Computed values

Rb2Te5 (C2/m) by r2SCAN+rVV10 -> bulk modulus 18 GPa
wurtzite gallium(III) phosphide (P6_3mc) by r2SCAN+rVV10 -> bulk modulus 90 GPa [observed: GaP (F-43m): bulk modulus 89.3 GPa]
trigonal In2TaTi3C2 (P3m1) by r2SCAN+rVV10 -> bulk modulus 156 GPa
orthorhombic GaLa2Ge2 (Immm) by r2SCAN+rVV10 -> bulk modulus 67 GPa
hexagonal Zn3Pt2Gd (P6/mmm) by DFT-r2SCAN -> bulk modulus 134 GPa
monoclinic Sr2MgB2O6 (C2/m) by DFT-r2SCAN -> bulk modulus 109 GPa
orthorhombic GaScO3 (Pnma) by DFT-r2SCAN -> bulk modulus 209 GPa
tetragonal NiAg2Sr2O2Se2 (I4/mmm) by r2SCAN+rVV10 -> bulk modulus 80 GPa
monoclinic GaV8 (C2/m) by DFT-r2SCAN -> bulk modulus 143 GPa
C1b PtMnSb by DFT-r2SCAN -> bulk modulus 118 GPa
tetragonal Zr2YN3 (I4/mmm) by r2SCAN+rVV10 -> bulk modulus 231 GPa
O3-sodium chromium oxide (R-3m) by r2SCAN+U -> bulk modulus 137 GPa
tetragonal BiGdSr (I4/mmm) by DFT (LDA) -> bulk modulus 42 GPa
trigonal RbInMo2O8 (rubidium indium molybdate) (P-3m1) by DFT-r2SCAN -> bulk modulus 32 GPa
TiPd7Pb2 (I4/mmm) by DFT-r2SCAN -> bulk modulus 132 GPa
Sc2Ti3Si4 (P21/c) by DFT-r2SCAN -> bulk modulus 129 GPa